| Formula | Symmetry | Theory | Remark | ΔH_mix relative to PbTiO3 (P4mm) and PbZrO3 (P4mm) [meV/atom] |
|---|---|---|---|---|
| PZT 50/50 | I4mm | PET-OMat-S (machine-learned potential) | doubtful: the cell and its end members may not have kept one structure | 11.02 |